Simulation summary

Task: estimate the one-shot HSE06 on r2SCAN+rVV10 orbitals and geometries result for a self-standing CeO$_2$(110) film of 8 cationic layers derived from the bulk Fm-3m fluorite structure (bare slab, in-plane cell relaxed, areas from the unrelaxed cell) (remark: not checked against measurements; the k-mesh can miss a band edge).
Answer: ionisation energy (mean of both faces) 5.83 eV

Q: What does HSE06 on r2SCAN+rVV10 geometries give for an unsupported 6-cation-layer HfO$_2$ (100) slab cleaved from the antipolar Pbca phase (2 adsorbed NH$_3$ per face per 26 Å² surface unit cell, indices based on a 10.0 × 5.2 × 5.0 Å unit cell) (remark: not checked against measurements; sensitive to the arrangement of H; the k-mesh can miss a band edge)?
A: The ionisation energy (mean of both faces) is 5.47 eV.

Q: What does one-shot HSE06 on r2SCAN+rVV10 orbitals and geometries give for a free-standing (201) film of 7 cation layers cut from antipolar orthorhombic (Pbca) ZrO2 (indexed on a 10.1 × 5.3 × 5.1 Å cell, bare) (remark: this method missed its lab check; the k-mesh can miss a band edge)?
A: The ionisation energy (from the bulk band edge, mean of both faces) is 7.10 eV.

Q: What does one-shot HSE06 on r2SCAN+rVV10 orbitals and geometries give for an M-phase (P21/c) Hf$_{0.5}$Zr$_{0.5}$O$_2$ (-101) film with 8 layers of metal ions and vacuum on both sides (alternating Hf/Zr planes, 3 extra O in peroxide form per face per 35 Å² cell) (remark: not checked against measurements; the k-mesh can miss a band edge)?
A: The ionisation energy (mean of both faces) is 8.35 eV, the electron affinity (mean of both faces) is 3.70 eV and the calculated band gap (counting any surface states) is 4.65 eV.